## the reaction SiH2Cl2* → SiHCl2* + H* on Si-terminated Mo3Si(110) precovered with 8.9 Cl per nm², 1.35 nm² cell
RPBE//rev-vdW-DF2 results
remark: not checked against measurements; it may split as it lands; the layer rearranges into a higher form than its reference, and a lower one may exist
reaction energy (each species adsorbed separately): 2.18 eV

## SiH2I2* → SiH2I* + I* step on Si-terminated C54-TiSi2(111) at an I precoverage of 5.9 nm⁻², 1.36 nm² cell
rev-vdW-DF2 results
remark: this method missed its lab check on clean surfaces' barriers; the layer has a lower arrangement that the search missed; the surface itself rearranges; the clean surface was searched harder than the layer; it binds differently on the clean surface
energy of the transition state less that on the clean surface, both relative to the gas: 0.94 eV

## quartz (silicon(IV) oxide) (space group P3221, #154), Li interstitial adjacent to C at the O position, charge 0, spin 1/2, about C1 symmetry, nucleus: O with 2 Si at 1.61 to 1.62 Å, 2.81 Å from the atom with the most spin
HSE06 hybrid DFT results
net p spin on the atom (in its PAW sphere): 0.017 electrons

## Si(111), with one H on each top Si atom, after 5.2 exchanges per nm² of H for F, one impact of a neutral 50 eV Ar atom, incident along the normal, on a line that passes 1.28 Å from F 1.6 Å above the top and 1.25 Å from Si 0.1 Å below the top, slab at 0 K, depths below the host's highest atom, negative above it
r2SCAN molecular dynamics results
remark: one trajectory, not a mean
depth of the projectile (at 27.3 fs): -0.76 Å
depth of the projectile (at 32.3 fs): -0.19 Å
depth of the projectile (at 60.4 fs): 2.71 Å
depth of the projectile (at 130.7 fs): 5.16 Å
depth of the projectile (at 351.2 fs): 3.49 Å
depth of the projectile (at 553.8 fs): 2.70 Å